{"compound": "the aqueous half-reaction [Ti(OH)3(H2O)3]⁺ + H⁺ + e⁻ ⇌ [Ti(OH)2(H2O)4]⁺", "method": "r2SCAN-D4/SMD//B3LYP-D4 with no outer waters", "remark": "the same calculation in ωB97M-V/SMD missed its lab check; the method's mean absolute error on like measurements is 0.26 V", "standard potential E° vs. SHE [V]": -0.71}
{"compound": "the aqueous half-reaction [VO2Cl(OH)]⁻ + H2O + e⁻ ⇌ [VOCl(OH)3]²⁻", "method": "LC-ωPBE-D3(BJ)/SMD//B3LYP-D4 with no outer waters and a literature proton hydration energy", "remark": "the same calculation in ωB97M-V/SMD missed its lab check; the method's mean absolute error on like measurements is 0.44 V", "standard potential E° vs. SHE [V]": -0.24}
{"compound": "aqueous half-reaction [Fe(OH)4]⁻ + H⁺ + e⁻ ⇌ [Fe(OH)3(H2O)]⁻", "method": "LC-ωPBE-D3(BJ)/SMD//B3LYP-D4 with no outer waters", "remark": "the same calculation in ωB97M-V/SMD missed its lab check; the method's mean absolute error on like measurements is 0.44 V", "standard potential E° vs. SHE [V]": 0.18}
{"compound": "the aqueous half-reaction [CrCl(H2O)5]²⁺ + e⁻ ⇌ [CrCl(H2O)4]⁺ + H2O", "method": "PBE0-D3(BJ)/SMD//B3LYP-D4 with 12 explicit outer waters", "remark": "the method's mean absolute error on like measurements is 0.19 V", "standard potential E° vs. SHE [V]": -0.16}
{"compound": "aqueous half-reaction [Fe(C2H3N3)(H2O)5]³⁺ + e⁻ ⇌ [Fe(C2H3N3)(H2O)5]²⁺", "system": "ligand, in any protonation state: 1,2,4-triazole", "method": "PBE0-D3(BJ)/SMD//B3LYP-D4 with no outer waters and a literature proton hydration energy", "remark": "the same calculation in ωB97M-V/SMD missed its lab check; the method's mean absolute error on like measurements is 0.38 V", "standard potential E° vs. SHE [V]": 1.65}
{"compound": "aqueous half-reaction [RuO3(OH)(H2O)]⁻ + H2O + 2 H⁺ + 2 e⁻ ⇌ [Ru(OH)5(H2O)]⁻", "method": "ωB97M-V/SMD//B3LYP-D4 with 12 explicit outer waters", "remark": "the method's mean absolute error on like measurements is 0.19 V", "standard potential E° vs. SHE [V]": 1.35}
{"compound": "the aqueous half-reaction [CeF(H2O)7]³⁺ + e⁻ ⇌ [CeF(H2O)7]²⁺", "method": "PBE0-D3(BJ)/SMD//B3LYP-D4 with 12 explicit outer waters", "remark": "the method's mean absolute error on like measurements is 0.19 V; a structure keeps a stray imaginary mode", "standard potential E° vs. SHE [V]": 1.96}
{"compound": "the aqueous half-reaction [Pd(OH)5(H2O)]⁻ + 2 H⁺ + 2 e⁻ ⇌ [Pd(OH)3(H2O)]⁻ + 2 H2O", "method": "ωB97M-V/SMD//B3LYP-D4 with 12 explicit outer waters", "remark": "the method's mean absolute error on like measurements is 0.19 V", "standard potential E° vs. SHE [V]": 1.50}
{"compound": "aqueous half-reaction [Ti(OH)4(H2O)2] + H⁺ + e⁻ ⇌ [Ti(OH)3(H2O)3]", "method": "PBE0-D3(BJ)/SMD//B3LYP-D4 with 12 explicit outer waters", "remark": "the method's mean absolute error on like measurements is 0.19 V", "standard potential E° vs. SHE [V]": -0.10}
{"compound": "aqueous half-reaction [AuCl(H2O)3]²⁺ + 2 e⁻ ⇌ [AuCl(H2O)] + 2 H2O", "method": "ωB97M-V/C-PCM//B3LYP-D4 with no outer waters and a literature proton hydration energy", "remark": "the same calculation in ωB97M-V/SMD missed its lab check", "standard potential E° vs. SHE [V]": 2.56}
{"compound": "aqueous half-reaction [SnCl2(OH)4]²⁻ + 2 H⁺ + 2 e⁻ ⇌ [SnCl2(OH)2]²⁻ + 2 H2O", "method": "ωB97M-V/C-PCM//B3LYP-D4 with no outer waters", "remark": "the same calculation in ωB97M-V/SMD missed its lab check", "standard potential E° vs. SHE [V]": 0.22}
{"compound": "aqueous half-reaction [MoO(OH)2(H2O)3]⁺ + e⁻ ⇌ [Mo(OH)4(H2O)2]", "method": "ωB97M-V/SMD//B3LYP-D4 with 12 explicit outer waters", "remark": "the method's mean absolute error on like measurements is 0.19 V", "standard potential E° vs. SHE [V]": -0.33}